Relaxed structures from a DFT study of C on Si's site at the C core of the basal 90° Shockley partial in SiC (P63mc)

They can include metastable forms and reference structures, such as a clean host or a free molecule. Learned potentials proposed many of the starting structures, and made any amorphous part.

The defect in the dipole's cell (C449Si447, charge -1, net moment 1 μB), relaxed in r2SCAN:
896
Lattice="19.5527 -20.1928 -1.5565 17.7566 20.1928 1.5522 0 0 12.3107" pbc="T T T"
Si 8.954 -2.324 -0.165
C 17.575 -17.965 -0.028
Si 19.368 -17.343 -0.029
C 19.453 -15.449 -0.024
Si 15.939 -14.795 -0.018
Si 21.243 -14.826 -0.028
C 15.97 -12.905 -0.015
C 21.283 -12.922 -0.023
Si 14.206 -12.273 -0.013
Si 19.513 -12.289 -0.018
Si 24.856 -12.319 -0.029
C 14.205 -10.401 -0.01
C 19.521 -10.397 -0.014
C 24.867 -10.404 -0.019
Si 12.429 -9.787 -0.008
Si 17.743 -9.766 -0.011
Si 23.086 -9.76 -0.016
Si 28.433 -9.768 -0.018
C 12.414 -7.916 -0.007
C 17.722 -7.873 -0.006
C 23.077 -7.848 -0.01
C 28.442 -7.836 -0.011
Si 8.884 -7.345 -0.027
Si 14.172 -7.281 -0.002
Si 19.491 -7.242 -0.007
Si 24.859 -7.202 -0.01
Si 30.235 -7.21 -0.02
C 8.891 -5.499 -0.047
C 14.135 -5.406 0.007
C 19.438 -5.352 -0.003
C 24.83 -5.289 -0.003
C 30.26 -5.292 -0.024
Si 10.637 -4.866 -0.002
Si 5.407 -4.816 -0.021
Si 15.878 -4.748 0.005
Si 21.202 -4.708 -0.006
Si 32.081 -4.692 -0.017
Si 26.619 -4.621 0.03
C 10.634 -3.026 0.018
C 5.483 -2.947 -0.021
C 15.784 -2.858 0.016
C 21.088 -2.812 -0.007
C 32.161 -2.786 -0.025
Si 14 -2.252 0.026
Si 3.792 -2.241 -0.008
Si 19.267 -2.198 0.001
Si 24.642 -2.117 0.013
Si 30.374 -2.109 -0.034
C 4.052 -0.352 0.041
C 19.057 -0.313 0.004
C 36.009 -0.305 -0.023
C 26.564 -2.686 0.09
C 13.806 -0.366 0.052
Si 5.958 0.223 0.069
Si 12.017 0.229 0.112
Si 27.168 0.538 0.37
Si 9.422 0.231 1.22
C 8.071 -3.018 1.382
Si 25.078 0.536 1.405
C 8.978 2.103 1.434
C 20.224 -17.98 1.51
Si 22.035 -17.362 1.507
C 22.117 -15.464 1.51
C 16.805 -15.433 1.519
Si 23.92 -14.854 1.503
Si 18.585 -14.81 1.516
C 13.325 -12.881 1.527
C 18.623 -12.913 1.52
C 23.954 -12.941 1.511
Si 16.857 -12.281 1.523
Si 22.18 -12.299 1.517
C 11.549 -10.408 1.531
C 16.86 -10.398 1.527
C 22.192 -10.397 1.523
C 27.539 -10.416 1.519
Si 9.773 -9.8 1.529
Si 15.085 -9.775 1.53
Si 20.409 -9.764 1.526
Si 25.761 -9.761 1.521
C 9.765 -7.937 1.52
C 15.065 -7.893 1.534
C 20.392 -7.863 1.531
C 25.762 -7.836 1.528
Si 11.528 -7.315 1.534
Si 16.825 -7.256 1.535
Si 22.168 -7.228 1.53
Si 27.549 -7.193 1.533
C 6.259 -5.457 1.517
C 11.507 -5.453 1.542
C 16.776 -5.372 1.542
C 22.12 -5.333 1.533
C 27.557 -5.271 1.545
Si 8.03 -4.865 1.468
Si 13.241 -4.782 1.543
Si 18.528 -4.726 1.538
Si 23.893 -4.678 1.534
Si 29.384 -4.659 1.529
C 2.882 -2.873 1.523
C 18.417 -2.834 1.543
C 23.776 -2.783 1.537
C 29.453 -2.761 1.529
Si 6.368 -2.359 1.514
Si 21.939 -2.176 1.536
Si 33.116 -2.175 1.517
C 1.335 -0.318 1.526
C 21.693 -0.293 1.534
C 33.354 -0.282 1.489
Si 3.146 0.299 1.531
Si 19.892 0.328 1.547
Si 35.156 0.335 1.506
Si 29.924 0.394 1.519
C 3.352 2.192 1.523
C 19.725 2.221 1.547
Si 5.188 2.784 1.513
Si 10.761 2.758 1.531
Si 21.468 2.866 1.543
Si 31.857 2.894 1.537
C 5.251 4.688 1.516
C 10.693 4.659 1.537
C 16.071 4.712 1.548
C 21.397 4.751 1.547
C 31.92 4.78 1.538
Si 7.063 5.283 1.496
Si 12.472 5.312 1.544
Si 17.839 5.355 1.546
Si 28.425 5.461 1.547
C 7.08 7.214 1.519
C 12.446 7.224 1.542
C 17.8 7.251 1.544
C 23.12 7.286 1.548
C 28.426 7.325 1.543
Si 10.655 7.845 1.538
Si 16.014 7.869 1.544
Si 21.343 7.891 1.544
Si 26.651 7.921 1.55
C 10.658 9.766 1.54
C 16.008 9.763 1.542
C 21.33 9.768 1.541
C 26.645 9.782 1.542
Si 14.23 10.399 1.542
Si 19.559 10.397 1.541
Si 24.868 10.391 1.541
C 14.252 12.306 1.543
C 19.572 12.286 1.54
C 24.867 12.257 1.535
Si 16.042 12.928 1.541
Si 21.348 12.901 1.538
C 16.096 14.822 1.541
C 21.387 14.777 1.535
Si 17.894 15.45 1.538
C 18.004 17.345 1.537
Si 16.257 17.993 1.538
C 13.168 -2.893 1.558
Si 11.393 -2.302 1.552
Si 16.614 -2.216 1.555
Si 27.661 -2.094 1.605
C 11.162 -0.418 1.625
C 16.399 -0.331 1.573
Si 14.579 0.285 1.605
C 14.39 2.178 1.567
C 30.081 2.288 1.554
C 24.91 2.387 1.552
Si 16.157 2.821 1.556
Si 26.661 2.993 1.601
C 26.664 4.849 1.573
Si 23.147 5.407 1.552
C 6.749 -0.523 1.719
C 28.154 -0.24 1.736
C 8.272 -0.518 2.464
Si 8.801 -2.343 2.928
C 8.877 -5.47 3.034
Si 24.683 -2.121 3.045
C 24.41 -0.237 3.002
C 30.817 -0.25 3.009
Si 32.561 0.359 3.043
C 6.062 2.134 3.04
Si 7.938 2.715 2.975
C 7.954 4.638 3.025
C 17.572 -17.965 3.053
Si 19.366 -17.344 3.052
C 19.452 -15.449 3.055
Si 15.95 -14.782 3.06
Si 21.243 -14.825 3.052
C 15.976 -12.897 3.063
C 21.283 -12.922 3.056
Si 14.208 -12.275 3.067
Si 19.512 -12.29 3.06
Si 24.855 -12.318 3.052
C 14.206 -10.402 3.069
C 19.521 -10.397 3.065
C 24.867 -10.404 3.06
Si 12.431 -9.789 3.068
Si 17.742 -9.767 3.067
Si 23.085 -9.76 3.063
Si 28.432 -9.769 3.063
C 12.417 -7.921 3.068
C 17.721 -7.875 3.072
C 23.077 -7.848 3.067
C 28.441 -7.837 3.072
Si 8.881 -7.328 3.054
Si 14.172 -7.28 3.071
Si 19.49 -7.243 3.071
Si 24.86 -7.204 3.067
Si 30.234 -7.211 3.073
C 14.133 -5.404 3.077
C 19.437 -5.353 3.076
C 24.833 -5.292 3.069
C 30.262 -5.293 3.08
Si 5.409 -4.813 3.062
Si 10.615 -4.821 3.065
Si 15.873 -4.745 3.08
Si 21.2 -4.71 3.073
Si 32.088 -4.7 3.069
Si 26.622 -4.624 3.074
C 5.49 -2.939 3.061
C 10.57 -2.93 3.078
C 15.77 -2.852 3.089
C 21.082 -2.817 3.075
C 32.181 -2.804 3.071
C 26.572 -2.69 3.077
Si 3.78 -2.246 3.06
Si 13.976 -2.245 3.103
Si 19.264 -2.199 3.082
Si 30.412 -2.113 3.065
C 3.954 -0.349 3.07
C 19.047 -0.315 3.082
C 35.986 -0.303 3.055
Si 5.752 0.24 3.094
Si 0.486 0.32 3.063
Si 17.246 0.311 3.1
Si 22.554 0.36 3.052
C 11.663 2.121 3.105
C 17.072 2.204 3.093
C 22.355 2.247 3.084
C 32.708 2.255 3.069
C 27.525 2.378 3.147
Si 13.452 2.779 3.104
Si 18.825 2.843 3.086
Si 24.07 2.931 3.102
Si 34.485 2.869 3.065
Si 29.276 3 3.09
C 13.378 4.679 3.087
C 18.742 4.731 3.084
C 24.031 4.803 3.102
C 29.299 4.852 3.081
Si 9.758 5.272 3.069
Si 15.157 5.333 3.087
Si 20.501 5.375 3.085
Si 25.783 5.449 3.107
Si 31.07 5.438 3.078
C 9.759 7.203 3.076
C 15.123 7.237 3.083
C 20.464 7.264 3.083
C 25.771 7.315 3.093
Si 7.978 7.852 3.066
Si 13.333 7.856 3.084
Si 18.684 7.879 3.083
Si 23.995 7.909 3.087
Si 29.31 7.922 3.083
C 13.332 9.764 3.082
C 18.673 9.765 3.081
C 23.985 9.774 3.081
Si 11.553 10.413 3.08
Si 16.899 10.398 3.081
Si 22.212 10.394 3.08
C 11.568 12.339 3.082
C 16.919 12.296 3.08
C 22.218 12.272 3.077
Si 13.367 12.948 3.081
Si 18.701 12.918 3.079
Si 23.993 12.873 3.075
C 13.411 14.848 3.08
C 18.752 14.806 3.078
Si 20.539 15.428 3.075
Si 15.222 15.465 3.079
C 15.325 17.363 3.075
Si 18.909 17.979 3.077
C 13.699 -0.365 3.159
Si 11.811 0.22 3.222
Si 27.874 0.564 3.442
Si 8.306 0.209 4.304
C 8.049 -2.993 4.523
Si 29.969 0.54 4.468
C 8.782 2.078 4.51
C 20.227 -17.98 4.59
C 22.119 -15.465 4.589
C 16.804 -15.435 4.598
Si 23.922 -14.855 4.586
Si 18.585 -14.812 4.597
C 13.321 -12.887 4.605
C 18.623 -12.914 4.599
C 23.955 -12.942 4.591
Si 16.857 -12.281 4.603
Si 22.18 -12.299 4.596
C 11.548 -10.404 4.607
C 16.86 -10.398 4.607
C 22.192 -10.397 4.601
C 27.538 -10.418 4.599
Si 9.771 -9.795 4.606
Si 15.084 -9.773 4.607
Si 20.41 -9.763 4.604
Si 25.761 -9.761 4.6
C 9.762 -7.929 4.597
C 15.063 -7.89 4.611
C 20.394 -7.862 4.609
C 25.761 -7.835 4.606
Si 11.527 -7.314 4.599
Si 16.824 -7.255 4.612
Si 22.171 -7.226 4.608
Si 27.544 -7.184 4.611
C 6.257 -5.455 4.596
C 11.506 -5.453 4.597
C 16.772 -5.371 4.617
C 22.127 -5.327 4.611
C 27.535 -5.248 4.624
Si 8.017 -4.848 4.571
Si 13.245 -4.791 4.617
Si 18.526 -4.726 4.616
Si 23.904 -4.671 4.607
Si 29.339 -4.608 4.606
C 2.885 -2.867 4.602
C 13.175 -2.913 4.629
C 18.411 -2.834 4.62
C 23.811 -2.768 4.6
C 29.336 -2.633 4.601
Si 6.364 -2.286 4.597
Si 16.608 -2.216 4.629
Si 21.951 -2.173 4.606
Si 33.126 -2.176 4.601
C 6.546 -0.394 4.629
C 1.324 -0.317 4.603
C 16.4 -0.331 4.638
C 21.694 -0.293 4.584
C 33.356 -0.283 4.598
Si 3.133 0.3 4.613
Si 19.892 0.328 4.609
Si 35.155 0.336 4.603
Si 25.118 0.387 4.601
C 3.35 2.193 4.6
C 14.395 2.178 4.638
C 19.722 2.22 4.622
C 24.957 2.286 4.633
C 30.14 2.391 4.617
Si 10.67 2.674 4.615
Si 5.186 2.79 4.595
Si 16.158 2.821 4.631
Si 21.462 2.866 4.621
Si 31.891 2.937 4.611
C 10.651 4.613 4.615
C 5.249 4.694 4.595
C 16.072 4.712 4.625
C 21.394 4.752 4.623
C 26.662 4.835 4.649
C 31.94 4.809 4.614
Si 7.06 5.288 4.585
Si 12.448 5.288 4.622
Si 17.839 5.355 4.624
Si 23.141 5.42 4.628
Si 28.425 5.45 4.63
C 7.08 7.217 4.602
C 12.435 7.211 4.62
C 17.8 7.251 4.622
C 23.116 7.294 4.626
C 28.426 7.318 4.624
Si 10.651 7.846 4.616
Si 16.014 7.868 4.622
Si 21.34 7.893 4.623
Si 26.652 7.921 4.629
C 10.657 9.767 4.618
C 16.008 9.763 4.62
C 21.329 9.769 4.62
C 26.645 9.781 4.621
Si 14.23 10.401 4.62
Si 19.558 10.398 4.62
Si 24.869 10.391 4.619
C 14.251 12.308 4.62
C 19.572 12.287 4.618
C 24.868 12.259 4.614
Si 16.041 12.929 4.619
Si 21.348 12.901 4.616
C 16.094 14.823 4.618
C 21.388 14.779 4.614
Si 17.892 15.45 4.617
C 17.998 17.347 4.616
Si 16.249 17.993 4.616
Si 11.403 -2.352 4.65
Si 27.38 -2.066 4.672
Si 14.58 0.284 4.664
Si 26.668 2.975 4.675
C 26.893 -0.233 4.798
C 10.989 -0.526 4.859
C 9.437 -0.563 5.522
Si 8.975 -2.351 6
C 17.577 -17.966 6.13
Si 19.371 -17.345 6.132
C 19.455 -15.45 6.134
Si 15.939 -14.795 6.137
Si 21.246 -14.828 6.132
C 15.969 -12.904 6.14
C 21.284 -12.923 6.135
Si 14.205 -12.273 6.142
Si 19.513 -12.29 6.138
Si 24.856 -12.322 6.133
C 14.204 -10.4 6.145
C 19.521 -10.397 6.142
C 24.868 -10.406 6.138
Si 12.429 -9.785 6.145
Si 17.743 -9.766 6.145
Si 23.086 -9.761 6.141
Si 28.433 -9.769 6.138
C 12.412 -7.914 6.144
C 17.721 -7.873 6.149
C 23.077 -7.848 6.146
C 28.442 -7.837 6.145
Si 8.879 -7.324 6.136
Si 19.49 -7.242 6.148
Si 24.859 -7.203 6.146
Si 30.234 -7.211 6.136
C 8.883 -5.467 6.12
C 30.26 -5.292 6.131
Si 5.417 -4.789 6.133
Si 21.202 -4.708 6.149
Si 32.081 -4.692 6.139
C 5.5 -2.914 6.13
C 21.087 -2.812 6.148
C 32.161 -2.786 6.132
Si 3.788 -2.229 6.141
Si 30.374 -2.109 6.122
C 3.966 -0.337 6.143
C 24.233 -0.262 6.105
C 36.003 -0.305 6.136
C 30.639 -0.217 6.074
Si 0.493 0.32 6.146
Si 22.49 0.351 6.133
Si 32.495 0.37 6.117
C 6.059 2.154 6.136
C 32.697 2.256 6.148
Si 7.92 2.705 6.09
Si 2.485 2.829 6.146
Si 34.481 2.866 6.148
C 7.951 4.634 6.125
Si 9.753 5.267 6.15
Si 7.978 7.85 6.148
Si 14.17 -7.279 6.15
C 14.13 -5.404 6.157
C 19.437 -5.352 6.152
C 24.83 -5.289 6.152
Si 10.644 -4.872 6.152
Si 15.872 -4.746 6.158
Si 26.619 -4.622 6.185
C 10.651 -3.049 6.169
C 15.77 -2.856 6.167
C 26.564 -2.686 6.245
Si 13.978 -2.25 6.176
Si 19.265 -2.198 6.156
Si 24.642 -2.117 6.168
C 13.755 -0.366 6.201
C 19.056 -0.313 6.159
Si 5.81 0.256 6.181
Si 17.238 0.31 6.176
C 11.675 2.115 6.159
C 17.069 2.203 6.17
C 22.346 2.247 6.155
C 27.513 2.355 6.226
Si 13.452 2.784 6.166
Si 18.824 2.84 6.164
Si 24.065 2.936 6.156
Si 29.267 2.948 6.172
C 13.379 4.681 6.161
C 18.742 4.729 6.163
C 24.028 4.805 6.16
C 29.292 4.821 6.166
Si 15.156 5.333 6.161
Si 20.501 5.374 6.163
Si 25.782 5.447 6.181
Si 31.063 5.427 6.156
C 9.758 7.201 6.154
C 15.123 7.236 6.16
C 20.464 7.264 6.162
C 25.77 7.314 6.169
Si 13.332 7.852 6.158
Si 18.683 7.879 6.161
Si 23.995 7.909 6.165
Si 29.309 7.926 6.16
C 13.333 9.76 6.158
C 18.673 9.766 6.159
C 23.985 9.775 6.16
Si 11.555 10.408 6.158
Si 16.899 10.398 6.159
Si 22.213 10.396 6.158
C 11.574 12.327 6.161
C 16.919 12.296 6.158
C 22.219 12.274 6.155
Si 13.369 12.945 6.161
Si 18.702 12.92 6.157
Si 23.992 12.877 6.153
C 13.417 14.845 6.162
C 18.753 14.808 6.156
Si 20.541 15.433 6.154
Si 15.225 15.464 6.158
C 15.331 17.362 6.158
Si 18.908 17.98 6.155
Si 11.927 0.219 6.269
Si 27.168 0.538 6.525
Si 9.136 0.186 7.52
C 8.13 -2.898 7.616
Si 6.405 -2.247 7.648
C 6.639 -0.421 7.639
C 33.357 -0.282 7.648
Si 25.078 0.536 7.56
C 8.92 2.09 7.585
C 20.231 -17.981 7.672
C 22.12 -15.47 7.671
C 16.805 -15.432 7.674
Si 23.923 -14.861 7.668
Si 18.585 -14.81 7.672
C 13.325 -12.88 7.682
C 18.623 -12.913 7.675
C 23.954 -12.946 7.672
Si 16.857 -12.281 7.678
Si 22.18 -12.301 7.674
C 11.548 -10.405 7.685
C 16.86 -10.398 7.682
C 22.192 -10.398 7.679
C 27.541 -10.417 7.677
Si 9.772 -9.796 7.683
Si 15.084 -9.774 7.685
Si 20.41 -9.764 7.681
Si 25.762 -9.762 7.678
C 9.764 -7.931 7.675
C 15.063 -7.892 7.688
C 20.392 -7.864 7.686
C 25.763 -7.837 7.683
Si 11.53 -7.318 7.689
Si 16.824 -7.256 7.689
Si 22.168 -7.229 7.685
Si 27.549 -7.193 7.688
C 11.512 -5.463 7.698
C 6.281 -5.425 7.667
C 16.773 -5.371 7.694
C 22.12 -5.333 7.688
C 27.557 -5.272 7.7
Si 8.051 -4.796 7.654
Si 13.241 -4.783 7.698
Si 18.526 -4.726 7.692
Si 23.893 -4.678 7.689
Si 29.384 -4.659 7.685
C 2.888 -2.866 7.677
C 13.167 -2.898 7.714
C 18.413 -2.833 7.695
C 23.776 -2.783 7.692
C 29.453 -2.761 7.684
Si 11.386 -2.306 7.712
Si 16.607 -2.216 7.706
Si 21.939 -2.176 7.691
Si 33.117 -2.175 7.674
C 1.334 -0.317 7.687
C 16.389 -0.332 7.721
C 21.693 -0.293 7.689
Si 3.151 0.297 7.688
Si 14.558 0.278 7.748
Si 19.893 0.328 7.701
Si 35.16 0.335 7.668
Si 29.924 0.394 7.675
C 3.352 2.192 7.684
C 14.383 2.173 7.713
C 19.726 2.221 7.702
C 30.081 2.289 7.71
C 24.91 2.388 7.708
Si 10.727 2.722 7.683
Si 5.187 2.786 7.679
Si 16.151 2.818 7.707
Si 21.469 2.866 7.698
Si 31.857 2.894 7.693
C 10.68 4.639 7.691
C 5.249 4.691 7.682
C 16.068 4.71 7.701
C 21.397 4.751 7.702
C 26.664 4.849 7.729
C 31.92 4.781 7.693
Si 7.062 5.28 7.673
Si 12.461 5.3 7.699
Si 17.837 5.354 7.7
Si 23.147 5.407 7.708
Si 28.425 5.461 7.702
C 7.081 7.213 7.686
C 12.441 7.217 7.698
C 17.799 7.25 7.699
C 23.12 7.286 7.704
C 28.425 7.326 7.698
Si 10.653 7.843 7.695
Si 16.012 7.867 7.699
Si 21.343 7.892 7.701
Si 26.651 7.923 7.705
C 10.658 9.765 7.696
C 16.007 9.762 7.698
C 21.332 9.77 7.698
C 26.644 9.783 7.698
Si 14.229 10.398 7.698
Si 19.56 10.4 7.697
Si 24.869 10.395 7.697
C 14.252 12.306 7.699
C 19.576 12.29 7.696
C 24.868 12.262 7.691
Si 16.041 12.929 7.697
Si 21.353 12.909 7.694
C 16.096 14.822 7.697
C 21.395 14.787 7.691
Si 17.893 15.451 7.696
C 18.001 17.346 7.696
Si 16.255 17.993 7.696
Si 27.661 -2.094 7.761
C 11.089 -0.442 7.773
Si 26.661 2.993 7.757
C 28.154 -0.24 7.891
Si 7.95 2.656 9.147
C 17.572 -17.965 9.209
Si 19.367 -17.343 9.208
C 19.451 -15.449 9.21
Si 15.949 -14.781 9.215
Si 21.242 -14.827 9.208
C 15.976 -12.896 9.218
C 21.281 -12.923 9.212
Si 14.208 -12.275 9.222
Si 19.511 -12.29 9.215
Si 24.858 -12.322 9.208
C 14.206 -10.402 9.224
C 19.521 -10.397 9.22
C 24.869 -10.406 9.216
Si 12.432 -9.79 9.224
Si 17.742 -9.767 9.222
Si 23.087 -9.761 9.218
Si 28.434 -9.768 9.218
C 12.418 -7.922 9.225
C 17.72 -7.874 9.227
C 23.078 -7.849 9.223
C 28.442 -7.836 9.227
Si 8.884 -7.321 9.209
Si 14.173 -7.281 9.227
Si 19.489 -7.243 9.226
Si 24.86 -7.204 9.222
Si 30.235 -7.211 9.228
C 8.888 -5.461 9.197
C 14.135 -5.406 9.232
C 19.436 -5.353 9.23
C 24.832 -5.292 9.224
C 30.262 -5.293 9.236
Si 5.42 -4.793 9.202
Si 10.635 -4.831 9.231
Si 15.874 -4.746 9.235
Si 21.2 -4.71 9.228
Si 32.088 -4.7 9.224
Si 26.622 -4.624 9.23
C 5.51 -2.926 9.186
C 15.773 -2.854 9.244
C 21.081 -2.817 9.229
C 32.181 -2.804 9.227
C 26.572 -2.69 9.233
Si 8.904 -2.274 9.22
Si 3.803 -2.233 9.208
Si 19.263 -2.2 9.235
Si 24.683 -2.121 9.2
Si 30.412 -2.113 9.22
C 4.005 -0.344 9.214
C 19.046 -0.316 9.233
C 35.997 -0.303 9.218
C 24.41 -0.237 9.157
C 30.817 -0.25 9.165
Si 5.882 0.23 9.184
Si 0.505 0.319 9.23
Si 17.244 0.309 9.248
Si 22.553 0.36 9.207
Si 32.561 0.36 9.199
C 6.089 2.128 9.203
C 11.668 2.104 9.248
C 17.071 2.203 9.244
C 22.354 2.247 9.239
C 32.708 2.255 9.224
Si 2.492 2.823 9.228
Si 18.824 2.843 9.239
Si 34.484 2.87 9.221
Si 29.275 3 9.245
C 7.967 4.603 9.202
C 13.377 4.673 9.24
C 18.742 4.73 9.239
C 29.299 4.853 9.236
Si 9.76 5.258 9.226
Si 15.155 5.33 9.24
Si 20.5 5.375 9.239
Si 31.069 5.438 9.233
C 9.759 7.194 9.233
C 15.122 7.235 9.238
C 20.464 7.264 9.238
C 25.77 7.315 9.247
Si 7.98 7.849 9.226
Si 13.332 7.853 9.237
Si 18.684 7.879 9.237
Si 23.995 7.911 9.242
Si 29.31 7.924 9.238
C 13.332 9.762 9.237
C 18.674 9.766 9.236
C 23.986 9.777 9.236
Si 11.553 10.412 9.235
Si 16.9 10.399 9.236
Si 22.216 10.402 9.235
C 11.569 12.338 9.238
C 16.921 12.297 9.235
C 22.227 12.284 9.232
Si 13.367 12.948 9.236
Si 18.703 12.922 9.234
Si 24.003 12.895 9.228
C 13.411 14.848 9.235
C 18.756 14.809 9.233
Si 20.544 15.437 9.23
Si 15.223 15.466 9.235
C 15.326 17.364 9.234
Si 18.913 17.981 9.234
C 10.623 -2.966 9.263
Si 13.979 -2.249 9.255
C 8.861 -0.371 9.296
C 13.7 -0.37 9.306
C 27.525 2.378 9.302
Si 13.451 2.77 9.25
Si 24.07 2.931 9.258
C 24.031 4.803 9.257
Si 25.782 5.449 9.262
Si 11.803 0.197 9.354
Si 27.874 0.565 9.597
C 8.893 0.344 10.49
Si 29.968 0.54 10.623
C 20.229 -17.98 10.742
C 22.118 -15.467 10.742
Si 23.922 -14.859 10.736
C 23.953 -12.945 10.744
Si 22.18 -12.3 10.749
C 9.767 -7.937 10.747
C 6.26 -5.449 10.747
Si 8.027 -4.852 10.733
C 8.056 -2.995 10.698
Si 6.351 -2.326 10.744
C 21.693 -0.293 10.738
C 8.874 1.922 10.652
Si 7.069 5.271 10.742
C 16.802 -15.434 10.752
Si 18.583 -14.81 10.751
C 13.322 -12.888 10.761
C 18.622 -12.913 10.754
Si 16.857 -12.281 10.758
C 11.55 -10.407 10.763
C 16.86 -10.397 10.762
C 22.192 -10.397 10.756
C 27.54 -10.418 10.752
Si 9.774 -9.8 10.758
Si 15.084 -9.773 10.763
Si 20.41 -9.763 10.759
Si 25.762 -9.761 10.755
C 15.063 -7.89 10.767
C 20.394 -7.862 10.764
C 25.762 -7.835 10.761
Si 11.531 -7.317 10.76
Si 16.824 -7.256 10.767
Si 22.171 -7.226 10.762
Si 27.545 -7.184 10.766
C 11.515 -5.457 10.765
C 16.774 -5.371 10.773
C 22.127 -5.327 10.765
C 27.535 -5.247 10.779
Si 13.254 -4.796 10.777
Si 18.527 -4.727 10.771
Si 23.904 -4.671 10.762
Si 29.339 -4.608 10.761
C 2.898 -2.864 10.754
C 13.202 -2.919 10.797
C 18.414 -2.834 10.775
C 23.81 -2.767 10.755
C 29.336 -2.633 10.756
Si 11.44 -2.363 10.821
Si 16.613 -2.218 10.782
Si 21.95 -2.174 10.761
Si 33.127 -2.176 10.756
Si 27.38 -2.066 10.827
C 6.445 -0.494 10.782
C 1.369 -0.318 10.77
C 16.408 -0.332 10.789
C 33.357 -0.283 10.753
Si 3.209 0.288 10.775
Si 14.593 0.283 10.807
Si 19.89 0.327 10.762
Si 35.157 0.336 10.759
Si 25.118 0.387 10.756
C 3.375 2.183 10.766
C 14.4 2.177 10.788
C 19.72 2.22 10.777
C 24.957 2.286 10.789
C 30.139 2.391 10.773
Si 10.72 2.667 10.768
Si 5.216 2.76 10.756
Si 16.161 2.821 10.783
Si 21.462 2.866 10.775
Si 31.89 2.937 10.766
Si 26.668 2.975 10.83
C 10.663 4.605 10.771
C 5.259 4.675 10.759
C 16.074 4.712 10.779
C 21.394 4.752 10.778
C 26.662 4.836 10.804
C 31.939 4.81 10.769
Si 12.457 5.287 10.776
Si 17.84 5.356 10.777
Si 23.141 5.42 10.783
Si 28.425 5.451 10.785
C 7.082 7.207 10.759
C 12.437 7.209 10.775
C 17.801 7.251 10.776
C 23.116 7.294 10.78
C 28.426 7.319 10.779
Si 10.653 7.843 10.77
Si 16.014 7.868 10.775
Si 21.341 7.895 10.777
Si 26.652 7.921 10.783
C 10.658 9.765 10.773
C 16.008 9.764 10.774
C 21.33 9.772 10.773
C 26.644 9.781 10.775
Si 14.23 10.401 10.774
Si 19.56 10.401 10.774
Si 24.87 10.396 10.773
C 14.252 12.309 10.774
C 19.575 12.29 10.772
C 24.871 12.266 10.767
Si 16.042 12.93 10.774
Si 21.353 12.909 10.77
C 16.096 14.824 10.773
C 21.397 14.786 10.766
Si 17.894 15.452 10.772
C 18.003 17.349 10.773
Si 16.254 17.994 10.773
C 11.085 -0.533 11.045
C 26.893 -0.233 10.954
C 9.516 -0.415 11.662
C 30.638 -0.217 12.229
Si 7.979 2.652 12.234
C 24.233 -0.262 12.26
Si 0.503 0.32 12.295
Si 17.241 0.31 12.331
Si 22.488 0.351 12.288
Si 32.493 0.37 12.27
C 6.114 2.118 12.31
C 11.711 2.12 12.322
C 17.069 2.203 12.326
C 22.345 2.246 12.31
C 32.695 2.256 12.302
Si 2.489 2.827 12.296
Si 13.476 2.792 12.324
Si 18.825 2.84 12.319
Si 24.064 2.936 12.311
Si 29.267 2.948 12.328
Si 34.479 2.867 12.301
C 7.972 4.602 12.265
C 13.388 4.686 12.318
C 18.742 4.729 12.318
C 24.028 4.805 12.315
C 29.292 4.821 12.322
Si 9.763 5.265 12.301
Si 15.163 5.337 12.316
Si 20.501 5.374 12.317
Si 25.782 5.446 12.336
Si 31.063 5.427 12.311
C 9.76 7.198 12.307
C 15.126 7.239 12.315
C 20.465 7.264 12.316
C 25.77 7.314 12.324
Si 7.98 7.851 12.298
Si 13.335 7.855 12.312
Si 18.684 7.879 12.315
Si 23.995 7.909 12.319
Si 29.31 7.924 12.316
C 13.335 9.761 12.312
C 18.674 9.766 12.313
C 23.985 9.775 12.312
Si 11.555 10.408 12.312
Si 16.9 10.399 12.313
Si 22.213 10.397 12.312
C 11.574 12.327 12.315
C 16.92 12.297 12.313
C 22.22 12.275 12.309
Si 13.37 12.945 12.315
Si 18.703 12.921 12.311
Si 23.994 12.879 12.306
C 13.417 14.845 12.317
C 18.757 14.809 12.31
Si 20.546 15.435 12.306
Si 15.226 15.464 12.313
C 15.333 17.362 12.313
Si 18.921 17.981 12.311
C 27.513 2.355 12.381
